Calculations on Zr3Ni2IrZn3 (P-62m) with r²SCAN (remark: metallic, and in good metals electrons carry most of the heat) yield an electronic heat conductivity λe at 300 K by the Wiedemann–Franz–Lorenz law of 13 W/mK, a Pugh's ratio B/G of 2.94, a compressional wave velocity of 4.91 km s⁻¹, a transverse speed of sound of 2.37 km s⁻¹, an average speed of sound of 2.67 km s⁻¹, a TD of 316 K and a minimum phonon thermal conductivity of 0.85 W/mK. Calculations on YPdGa2Al4 (P4/mmm) with r²SCAN (remark: metallic, and in good metals electrons carry most of the heat) yield a carrier thermal conductivity LσT at 300 K calculated with PBEsol of 35 W/mK, a Pugh's ratio B/G of 1.88, a compressional wave velocity of 5.79 km s⁻¹, a transverse speed of sound of 3.23 km s⁻¹, an average speed of sound of 3.60 km s⁻¹, a TD of 408 K and a minimum phonon thermal conductivity of 0.99 W/mK. Calculations on TaPt2Cu (I4/mmm) with r²SCAN (remark: metallic, and in good metals electrons carry most of the heat) yield an electronic heat conductivity λe at 300 K by the Wiedemann–Franz–Lorenz law of 25 W/mK, a Pugh's ratio B/G of 2.75, a compressional wave velocity of 4.65 km s⁻¹, a transverse speed of sound of 2.30 km s⁻¹, an average speed of sound of 2.58 km s⁻¹, a TD of 313 K and a minimum phonon thermal conductivity of 0.85 W/mK. With r²SCAN, we obtain for ScNi4Zn (F-43m) (remark: metallic, and in good metals electrons carry most of the heat) an electronic heat conductivity λe at 300 K by the Wiedemann–Franz–Lorenz law of 51 W/mK, a Pugh's ratio B/G of 2.23, a compressional wave velocity of 5.92 km s⁻¹, a transverse speed of sound of 3.14 km s⁻¹, an average speed of sound of 3.50 km s⁻¹, a TD of 450 K and a minimum phonon thermal conductivity of 1.3 W/mK. Calculations on HfTi2B6 (P6/mmm) with r²SCAN (remark: metallic, and in good metals electrons carry most of the heat) yield an electronic heat conductivity λe at 300 K by the Wiedemann–Franz–Lorenz law of 110 W/mK, a Pugh's ratio B/G of 1.00, a compressional wave velocity of 9.30 km s⁻¹, a transverse speed of sound of 6.09 km s⁻¹, an average speed of sound of 6.68 km s⁻¹, a TD of 955 K and a minimum phonon thermal conductivity of 2.8 W/mK. Calculations on Sc3AgAl3Ge2 (P-62m) with r²SCAN (remark: metallic, and in good metals electrons carry most of the heat) yield an electronic heat conductivity λe at 300 K by the Wiedemann–Franz–Lorenz law of 13 W/mK, a Pugh's ratio B/G of 1.80, a compressional wave velocity of 5.95 km s⁻¹, a transverse speed of sound of 3.36 km s⁻¹, an average speed of sound of 3.74 km s⁻¹, a TD of 425 K and a minimum phonon thermal conductivity of 1.0 W/mK. Calculations on Ta2NbMo (Fm-3m) with r²SCAN (remark: metallic, and in good metals electrons carry most of the heat) yield an electronic heat conductivity λe at 300 K by the Wiedemann–Franz–Lorenz law of 64 W/mK, a Pugh's ratio B/G of 4.23, a compressional wave velocity of 4.60 km s⁻¹, a transverse speed of sound of 1.95 km s⁻¹, an average speed of sound of 2.21 km s⁻¹, a TD of 254 K and a minimum phonon thermal conductivity of 0.71 W/mK. With r²SCAN, we obtain for SrPtCu4 (P-6m2) (remark: metallic, and in good metals electrons carry most of the heat) an electronic heat conductivity λe at 300 K by the Wiedemann–Franz–Lorenz law of 74 W/mK, a Pugh's ratio B/G of 2.55, a compressional wave velocity of 4.27 km s⁻¹, a transverse speed of sound of 2.17 km s⁻¹, an average speed of sound of 2.43 km s⁻¹, a TD of 286 K and a minimum phonon thermal conductivity of 0.75 W/mK. With r²SCAN, we obtain for HoPtGe (Pnma) (remark: metallic, and in good metals electrons carry most of the heat) an electronic heat conductivity λe at 300 K by the Wiedemann–Franz–Lorenz law of 21 W/mK, a Pugh's ratio B/G of 2.25, a compressional wave velocity of 4.15 km s⁻¹, a transverse speed of sound of 2.19 km s⁻¹, an average speed of sound of 2.45 km s⁻¹, a TD of 274 K and a minimum phonon thermal conductivity of 0.67 W/mK. Calculations on LaMgAuGe2 (I-4m2) with r²SCAN (remark: metallic, and in good metals electrons carry most of the heat) yield an electronic heat conductivity λe at 300 K by the Wiedemann–Franz–Lorenz law of 7.8 W/mK, a Pugh's ratio B/G of 2.61, a compressional wave velocity of 3.94 km s⁻¹, a transverse speed of sound of 1.98 km s⁻¹, an average speed of sound of 2.22 km s⁻¹, a TD of 239 K and a minimum phonon thermal conductivity of 0.57 W/mK. Calculations on ordered Zr3In0.5Ga0.5 (Pm-3) with r²SCAN (remark: metallic, and in good metals electrons carry most of the heat) yield an electronic heat conductivity λe at 300 K by the Wiedemann–Franz–Lorenz law of 12 W/mK, a Pugh's ratio B/G of 1.89, a compressional wave velocity of 4.99 km s⁻¹, a transverse speed of sound of 2.78 km s⁻¹, an average speed of sound of 3.10 km s⁻¹, a TD of 331 K and a minimum phonon thermal conductivity of 0.76 W/mK. With r²SCAN, we obtain for LaMn2Ge2 (I4/mmm) (remark: metallic, and in good metals electrons carry most of the heat) a carrier thermal conductivity LσT at 300 K calculated with PBEsol of 3.7 W/mK, a Pugh's ratio B/G of 1.41, a compressional wave velocity of 4.82 km s⁻¹, a transverse speed of sound of 2.91 km s⁻¹, an average speed of sound of 3.22 km s⁻¹, a TD of 354 K and a minimum phonon thermal conductivity of 0.81 W/mK. With r²SCAN, we obtain for MgTiZnGa (Pmmm) (remark: metallic, and in good metals electrons carry most of the heat) an electronic heat conductivity λe at 300 K by the Wiedemann–Franz–Lorenz law of 51 W/mK, a Pugh's ratio B/G of 1.43, a compressional wave velocity of 5.71 km s⁻¹, a transverse speed of sound of 3.44 km s⁻¹, an average speed of sound of 3.80 km s⁻¹, a TD of 449 K and a minimum phonon thermal conductivity of 1.1 W/mK. With r²SCAN, we obtain for HoZn2 (Imma) (remark: metallic, and in good metals electrons carry most of the heat) an electronic heat conductivity λe at 300 K by the Wiedemann–Franz–Lorenz law of 24 W/mK, a Pugh's ratio B/G of 1.62, a compressional wave velocity of 4.04 km s⁻¹, a transverse speed of sound of 2.35 km s⁻¹, an average speed of sound of 2.61 km s⁻¹, a TD of 289 K and a minimum phonon thermal conductivity of 0.68 W/mK. With r²SCAN, we obtain for LaZr2Ir2 (I4/mmm) (remark: metallic, and in good metals electrons carry most of the heat) an electronic heat conductivity λe at 300 K by the Wiedemann–Franz–Lorenz law of 20 W/mK, a Pugh's ratio B/G of 4.10, a compressional wave velocity of 4.12 km s⁻¹, a transverse speed of sound of 1.77 km s⁻¹, an average speed of sound of 2.00 km s⁻¹, a TD of 210 K and a minimum phonon thermal conductivity of 0.53 W/mK. Calculations on CaLaPt4 (F-43m) with r²SCAN (remark: metallic, and in good metals electrons carry most of the heat) yield an electronic heat conductivity λe at 300 K by the Wiedemann–Franz–Lorenz law of 22 W/mK, a Pugh's ratio B/G of 2.49, a compressional wave velocity of 4.13 km s⁻¹, a transverse speed of sound of 2.11 km s⁻¹, an average speed of sound of 2.36 km s⁻¹, a TD of 262 K and a minimum phonon thermal conductivity of 0.64 W/mK.